Simulation summary

La6Rh3Sn (space group P21/m) / r2SCAN / formation energy -0.7 eV per atom
PaAgSe3 (space group C2/m) / r²SCAN+rVV10 / formation energy -1.1 eV per atom
Cd4LiF10 (space group C2/m) / r2SCAN / formation energy -2.4 eV per atom
Pt6VSc (space group P4/mmm) / r2SCAN / formation energy -0.8 eV per atom
Ca6MgZn2 (space group Immm) / r2SCAN / formation energy -0.1 eV per atom
ZrAgNaSe3 (space group P21/m) / r2SCAN / formation energy -1.2 eV per atom
C36H30As2N2O4Pd (space group P-1) / r²SCAN+rVV10 / formation energy 0.0 eV per atom
Y3Mg2RuIr2Zn (space group Amm2) / r2SCAN / formation energy -0.6 eV per atom
Mg2Rb2S3 (space group C2/m) / r²SCAN+rVV10 / formation energy -1.6 eV per atom
MnHfAs2 (space group P-3m1) / r2SCAN / formation energy -0.8 eV per atom
La2Rh3ZnP4 (space group P-4m2) / r2SCAN / formation energy -1.1 eV per atom
LaAg2Ga2 (space group I4/mmm) / r2SCAN / formation energy -0.5 eV per atom